We ran r²SCAN+rVV10 on a restructured, hydroxylated tetragonal-phase SrTiO$_3$(001) slab, SrO-terminated, with OH bridging pairs of Sr and lattice OH, 0.8 OH per square nanometre swapped for Br (simulation cell with a 1.21 nm² cross-section parallel to the surface) (remark: from a provisional projection) and found that its mean Br-Sr ICOHP (added Br bonded to 2 Sr) is -0.91 eV and its mean Br-Sr bond order ICOBI (added Br bonded to 2 Sr) is 0.15.